DFT results

At the DFT-r2SCAN level, CaAuAs [#194] (remark: without LO-TO splitting) shows a top optical phonon of 229 cm-1. At the r²SCAN+rVV10 level, Sr2SiSe4 [#11] (remark: has imaginary modes; without LO-TO splitting) shows a top optical phonon of 441 cm-1.